Simulation summary

* Ge-doped m-Hf0.5Zr0.5O2 (P21/c), 3.12 cat% Ge, stress-free, one quasi-random Zr16Hf15GeO64 cell: r2SCAN+rVV10 density ρ 7.851 g/cc, effective polar phonon frequency ω_eff 347 cm-1
* Hf0.5Zr0.5O2 (Pca2₁) doped with Ti at 9.38% of the cation sublattice, stress-free, one quasi-random Zr15Hf14Ti3O64 cell: r2SCAN+rVV10 density ρ 7.873 g/cc, effective polar phonon frequency ω_eff 289 cm-1
* monoclinic (P21/c) ZrO2 with La on 6.25% of the cation sites and Ta on 6.25% of the cation sites, stress-free, one quasi-random Zr28La2Ta2O64 cell: r2SCAN+rVV10 density ρ 6.164 g/cc, effective polar phonon frequency ω_eff 331 cm-1
* wz-GaN:Li,P with 8.33% Li and 8.33% P as percentages of all cation sites, stress-free, one quasi-random Ga40Li4P4N48 cell: r2SCAN+rVV10 density ρ 5.618 g/cc, effective polar-mode frequency perpendicular to the c-axis 505 cm-1, ω_eff,∥ of the polar phonons (∥ c) 458 cm-1
* solid C2H4Cl6Ge2 (SMILES [Cl][Ge]([Cl])([Cl])[CH2][CH2][Ge]([Cl])([Cl])[Cl]), molecular crystal, space group P21/c, 2 formula units per primitive cell, hypothetical packing copied from the Si analogue: rev-vdW-DF2 density ρ 2.293 g/cc, lattice repeat distance along the unique axis 9.528 Å, Γ-point frequency of the lowest optical branch 29 cm-1
* wurtzite ZnO with Mg on 66.7% of the cation sites, (0001) film at +1% biaxial strain, one quasi-random Mg32Zn16O48 cell: r2SCAN+rVV10 density ρ 3.802 g/cc, effective polar-mode frequency perpendicular to the c-axis 480 cm-1, ω_eff,∥ of the polar phonons (∥ c) 413 cm-1
* copper (Cu) (Fm-3m), randomly distributed P_Cu substitutional defects, 5.8 per 100 lattice sites: PBEsol density ρ 9.01 g/cc, (V − V_perfect)/V_perfect at equal number of lattice sites (uncertainty ≥ 0.5 pp) 0.9 %
* tantalum trialuminide (Al3Ta) (I4/mmm), random distribution of tantalum vacancies, D022 structure, 6.2 per 100 lattice sites, or 25% of the Ta sites: PBEsol density ρ 5.82 g/cc, (V − V_perfect)/V_perfect at equal number of lattice sites (uncertainty ≥ 0.5 pp) -0.9 %
* Zn-doped tetragonal (P42/nmc) Hf0.5Zr0.5O2 with Zn on 3.12% of cation sites and compensating vacancies on 1.56% of O sites, clamped to the polar phase's (111) plane at -2% biaxial strain, in its own lowest orientation, one quasi-random Zr16Hf15ZnO63 cell: r2SCAN+rVV10 (remark: the tetragonal cell is distorted, and is tetragonal only on average) density ρ 8.061 g/cc, effective polar phonon frequency ω_eff 237 cm-1
* polar orthorhombic (Pca21) HfO2 with Al on 6.25% of the cation sites and V on 6.25% of the cation sites, stress-free, one quasi-random Hf28Al2V2O64 cell: r2SCAN+rVV10 density ρ 9.717 g/cc, effective polar phonon frequency ω_eff 269 cm-1
* Er-doped tetragonal (P42/nmc) Hf0.5Zr0.5O2 with Er on 12.5% of cation sites and compensating vacancies on 3.12% of O sites, stress-free, one quasi-random Hf14Zr14Er4O62 cell: r2SCAN+rVV10 density ρ 8.411 g/cc, effective polar phonon frequency ω_eff 249 cm-1
* amorphous form of W64B20N16, without spin: RPBE on rescaled r2SCAN cells (remark: not checked against measurements; a learned potential made the glass) density (ρ) 15.64 g/cc